At the r2SCAN+rVV10 level, NaSc2Mg2B6 [P-6m2] shows a density of 2.71 g/cm³, an energy above competing phases of 36 meV/atom, a cohesive energy of 5.16 eV/atom and a states at Fermi level of 0.28 per eV per atom.